According to AM05, Mn2FeIn (F-43m) (remark: not the ground state) has a density of states within about 0.2 eV of the Fermi level of 0.987 states/eV per atom, a mean Fermi velocity of 1.493 10⁵ m/s, a spin polarisation near the Fermi level of 31.74 % and a largest spin moment on one atom of 2.903 μB. At the hybrid DFT (HSE06) level, Be2CdZn3Te6 (P3m1) shows a computed smallest direct gap of 2.201 eV. At the DFT (LDA) level, HfSi2GeO8 (Cmm2) shows a hole mass (harmonic mean over directions) of 1.657 m_e. According to DFT-PBEsol, Ga2AlBAs4 (R3m) has a formation energy of -0.12 eV/atom. At the DFT (r2SCAN) level, MgCd3Hg2S6 (P3m1) shows a hole mass (harmonic mean over directions) of 0.330 m_e. According to TPSS, TaTi2SiC4 (P3m1) (under 4.5 GPa) has a computed band gap of 0.00 eV. According to PBEsol+D3(BJ)-ATM, ScInS2 (P6_3/mmc) has an elastic constant C33 of 129.8 GPa, an elastic constant C44 of 37.26 GPa, a Poisson's ratio (Hill average) of 0.234, a longitudinal speed of sound in a polycrystal of 4.911 km/s, a transverse speed of sound in a polycrystal of 2.894 km/s and an elastic Debye temperature of 348.4 K. At the DFT-PBEsol level, Zr2AuAl3 (R-3m) shows a formation energy of -0.65 eV/atom. At the r2SCAN+D3(BJ) level, CaMgVI6 (P312) shows a formation energy of -1.54 eV/atom. At the PET-OMat-S+D3(BJ) (machine-learned potential) level, monoclinic indium monoselenide (remark: doubtful: it relaxed to a cell whose proportions differ from the given one's by over 8%) shows an energy relative to the R3m structure of 0.06 meV/atom. At the DFT-PBEsol level, lithium nitride (Pm-3m) ([001] axis strained uniaxially by -1%) shows an energy relative to the unstrained cell of 0.531 meV/atom and a uniaxial stress, positive in tension of -1.173 GPa. According to DFT (r2SCAN), Hf2Nb2CN3 (P4mm) has a volume of 11.4 Å³/atom.